ScHfAl$_4$ (No. 216)
functional: r2SCAN meta-GGA
unit cell dimension a: 7.484 Å

Cu$_2$GeSe$_3$ (No. 8), manganese substitutional on germanium (Mn$_{\mathrm{Ge}}$), 1 in 5
functional: DFT (PBEsol)
unit cell dimension a: 6.771 Å
unit cell dimension b: 11.63 Å
cell parameter along the c axis: 3.919 Å
average distance from the dopant site to its 4 nearest neighbors: 2.412 Å
volume change per atom: -0.824 %

orthorhombic CuGeO3 (Pmma), Sb substituting for Ge, 12.5% Sb
functional: r2SCAN+D3(BJ)
remark: not the ground state
unit cell dimension a: 8.187 Å
unit cell dimension b: 2.974 Å
cell parameter along the c axis: 4.887 Å
average distance from the dopant site to its 4 nearest neighbors: 1.943 Å
volume change per atom: 1.384 %

CoIn$_4$ (No. 166)
functional: r2SCAN meta-GGA
unit cell dimension a: 6.984 Å
cell parameter along the c axis: 8.632 Å

Fe2PtNiN (P4/mmm), substitutional cobalt on the iron site (CoFe), 1 out of 12
functional: r2SCAN meta-GGA
unit cell dimension a: 3.848 Å
cell parameter along the c axis: 3.792 Å
average distance from the dopant site to its 2 nearest neighbors: 1.895 Å
volume change per atom: -0.255 %

Hf$_2$TiVN$_4$ (No. 166)
functional: DFT (PBEsol)
unit cell dimension a: 3.088 Å
cell parameter along the c axis: 29.62 Å
density ρ: 10.43 g/cm³
average distance from each atom to its closest neighbor: 2.151 Å
separation of the closest pair of atoms: 2.117 Å

LaCrO3 (R-3c), Co substituting for Cr, 1 in 8
functional: r2SCAN meta-GGA
unit cell dimension a: 5.539 Å
cell parameter along the c axis: 13.26 Å
average distance from the dopant site to its 6 nearest neighbors: 2.000 Å
volume change per atom: -0.047 %

half-Heusler TiPtGe (F-43m), Se substituting for Ti, 1 in 8
functional: r2SCAN meta-GGA
unit cell dimension a: 5.973 Å
average distance from the dopant site to its 4 nearest neighbors: 2.638 Å
volume change per atom: 1.309 %